## rhombohedral Ni<sub>9</sub>Mg<sub>2</sub>Nd (space group R-3m, #166)
r2SCAN results
remark: 4f moments left out
volume dependence of the magnetic moment, ∂ln m/∂ln V: 1.34
bulk modulus (K): 144 GPa